DFT results

SiCl4* dissociation into SiCl3* and Cl* on Si-terminated Mo3Si(110) with 14.8 preadsorbed F atoms per nm², cell cross-section 1.35 nm^2
functional: r2SCAN+rVV10//rev-vdW-DF2
remark: the same calculation in rev-vdW-DF2 missed its lab check on clean surfaces' barriers; the layer has a lower arrangement that the search missed; the barrier may be too high, as the path starts above the reactants' lowest state; the surface itself rearranges; the layer rearranges into a higher form than its reference, and a lower one may exist; may include a further rebuilding of the surface; no saddle was found on the path
energy of the proposed path's top relative to the gas-phase reactant: 1.68 eV

iodine transfer from SiI3N(CH3)2* to the Sc/Si-terminated ScSi(010) surface (c < a < b axis convention) to give SiI2N(CH3)2* and I*
functional: r2SCAN+rVV10//rev-vdW-DF2
remark: the same calculation in rev-vdW-DF2 missed its lab check; it probably has a faster way to split; no saddle, as the path falls straight to the products; a reactant or product has no intact minimum
energy of the proposed path's top relative to the gas-phase reactant: -1.28 eV

reaction SiH4* → SiH3* + H* on Si-terminated MnP-type RhSi(011) (axes b < a < c) precovered with 4.4 PF3 per nm², cell cross-section 1.58 nm^2
functional: rev-vdW-DF2
remark: this method missed its lab check on clean surfaces' barriers; any barrier to entering the layer is left out; no saddle was found on the path
energy of the proposed path's top relative to the gas-phase reactant: -0.23 eV

decomposition of adsorbed Al(C2H5)3 to adsorbed Al(C2H5)2 and C2H5 over Al/Co-terminated CoAl(110) with 17.6 preadsorbed cobalt atoms per square nanometer, cell cross-section 0.91 nm^2
functional: optB88-vdW//rev-vdW-DF2
remark: the same calculation in rev-vdW-DF2 missed its lab check on clean surfaces' barriers; the barrier may be far too high, as the path may not begin at the reactant's lowest pose; the barrier may be far too high, as the top wasn't joined to the reactant; the barrier may be too low, as DFT didn't follow the whole path; no saddle, as the path falls straight to the products
energy of the proposed path's top relative to the gas-phase reactant: -1.13 eV

reaction Ru(chd)(CO)3* → Ru(cyclo[CH2CHCHCHCHCH])(CO)3* + H* on Ru(10-15) precovered with 1.2 chd per nm², 1.69 nm² cell, chd: 1,3-cyclohexadiene
functional: rev-vdW-DF2
remark: this method missed its lab check on clean surfaces' barriers; no saddle, as the path falls straight to the products
energy of the proposed path's top relative to the gas-phase reactant: -3.70 eV

*RhCl3 → *RhCl2 + *Cl on Rh(111) predosed with zinc to 15.9 atoms nm⁻², cell cross-section 1.01 nm^2
functional: RPBE//rev-vdW-DF2
remark: no saddle, as the path falls straight to the products; a reactant or product has no intact minimum
energy of the proposed path's top relative to the gas-phase reactant: -0.79 eV

surface step Co(CO)4(ads) → Co(CO)3(ads) + CO(ads) on Co/Si-terminated CoSi(100) with a preadsorbed CH3 coverage of 5.1 nm⁻², cell cross-section 1.17 nm^2
functional: r2SCAN+rVV10//rev-vdW-DF2
remark: the same calculation in rev-vdW-DF2 missed its lab check on clean surfaces' barriers; the barrier may be too low, as DFT didn't follow the whole path; no saddle was found on the path; the slab's lower magnetic state isn't used; the top lies below the separated reactants or products
energy of the proposed path's top relative to the gas-phase reactant: -2.19 eV

the reaction AlH3(N(CH3)3)* → AlH3* + N(CH3)3* on Mo(110) precovered with 3.6 N(CH3)2 per nm², 1.12 nm² cell
functional: RPBE//rev-vdW-DF2
remark: the layer rearranges into a higher form than its reference, and a lower one may exist; no saddle, and the path may rise further
energy of the proposed path's top relative to the gas-phase reactant: 0.23 eV

the reaction Si2Cl6* → SiCl2SiCl3* + Cl* on Si-terminated TaSi2(10-12) precovered with 15.7 F per nm², 1.53 nm² cell
functional: r2SCAN+rVV10//rev-vdW-DF2
remark: the same calculation in rev-vdW-DF2 missed its lab check on clean surfaces' barriers; the layer has a lower arrangement that the search missed; the barrier may be far too high, as the path may not begin at the reactant's lowest pose; the surface itself rearranges; counts from the reactant's rearranged layer; the top may be too high, as its layer is in a higher form than the reactant's; the search may have missed a lower arrangement of the layer; may include a further rebuilding of the surface; no saddle was found on the path
energy of the proposed path's top relative to the gas-phase reactant: 2.08 eV
energy of the proposed path's top less that on the clean surface, both relative to the gas: 2.20 eV

O3* dissociation to O2* + O* on O/Ir(211) with an initial coverage of 9.1 O atoms/nm², cell cross-section 1.09 nm^2
functional: rev-vdW-DF2
remark: this method missed its lab check on clean surfaces' barriers; the layer has a lower arrangement that the search missed; the layer rearranges into a higher form than its reference, and a lower one may exist; the search may have missed a lower arrangement of the layer; any barrier to entering the layer is left out; no saddle, as the path falls straight to the products
energy of the proposed path's top relative to the gas-phase reactant: -0.97 eV

dissociation of adsorbed SiH2I2 into SiH2I* and I* on Si-terminated CoSi2(111) bearing 6.3 CH2CHCH2 per nm², cell cross-section 1.12 nm^2
functional: RPBE//rev-vdW-DF2
remark: the surface itself rearranges; the search may have missed a lower arrangement of the layer; a lower path may have been missed; no saddle, and the path may rise further; the top lies below the separated reactants or products
energy of the proposed path's top relative to the gas-phase reactant: 2.61 eV

reaction Mo((CH3)3CN)2(N(CH3)2)2* → Mo((CH3)3CN)2(N(CH3)2)* + N(CH3)2* on Si-terminated tetragonal MoSi2(112) precovered with 19.4 Mo per nm², cell cross-section 1.65 nm^2
functional: rev-vdW-DF2
remark: this method missed its lab check on clean surfaces' barriers; no saddle, as the path falls straight to the products
energy of the proposed path's top relative to the gas-phase reactant: -6.08 eV